According to r2SCAN, tetragonal CoRhV2 in P4/mmm has a mass density of 8.810 g/cc, a mean nearest-neighbour distance of 2.544 Å, a lattice parameter along the a axis of 2.649 Å, a c-axis lattice parameter of 7.083 Å and a mean Co-site bond distance (CN = 12) of 2.556 Å.
At the optB88-vdW level, tetragonal PbU in P4/mmm (remark: doubtful: it includes the strain energy of another functional's geometry) shows an E_f of 0.36 eV/atom. In experiments on PbU (phase not stated), the formation enthalpy is -37.6 kJ/mol (298 K).
At the MS2 level, InGaN2 in P-3m1 shows an absorption edge at α = 10 μm⁻¹ of 3.041 eV, a spectral reflectance at 589 nm of 27.91 %, a refractive index n (λ = 589 nm) of 3.225, an extinction coefficient at 589 nm of 0.213, a refractive index n (λ = 193 nm) of 1.933 and an extinction coefficient at 193 nm of 2.568.
At the PBEsol+DMFT level, tetragonal Nb4Ba2LiNaO12 in I4/mmm (at 3 GPa) shows a largest paramagnetic-state d-shell local moment at long times of 0.120 μ_B, a largest instantaneous d-shell magnetic moment of 1.421 μ_B and a quasiparticle mass enhancement of 1.145.
According to r2SCAN, orthorhombic ZnPd2Ca2 in Immm (+5.4% shear strain between [010] and [100]) has a mean nearest-neighbour distance of 2.724 Å, a d_min(Ca–first shell) of 3.006 Å and a maximum first-shell bond length around calcium of 3.766 Å.
According to rVV10, C in R-3m (+1% uniaxial strain along [0001], other dimensions held) has a calculated bandgap of 0.00 eV. As measured, unstrained C (diamond) has a band gap of 5.47 eV (near room temperature).
According to PBEsol, orthorhombic LaAuSbBi in Pmm2 (-1% uniaxial strain along [001]) has a calculated bandgap of 0.00 eV.
According to r2SCAN, orthorhombic AlAg3F8 in C222 (-1% uniaxial strain along [100]) has a volume per atom of 15.3 Å³ per atom.
According to PET-MAD-S 1.6 (machine-learned potential), monoclinic Al3Cu2CoTaScLi in Pm (+0.8% biaxial strain in the (001) plane) has a volume per atom of 15.2 Å³ per atom.
According to HSEsol, monoclinic Ti6C3S2 in C2/m (+2% biaxial strain in the (100) plane, other dimensions held) has a near-Fermi-level density of states (DOS, window half-width ≈ 0.4 eV) of 0.362 states/eV per atom, a strain-induced change in total energy of 12.10 meV atom⁻¹ and a mean in-plane stress (negative in compression) of 7.319 GPa.
At the HSE06 level, tetragonal CuBaPTe4 in I-4 shows a volume per atom of 37.2 Å³ per atom.
At the PBEsol level, tetragonal Sn5SSe3Te in I4mm shows an E_f of -0.39 eV/atom.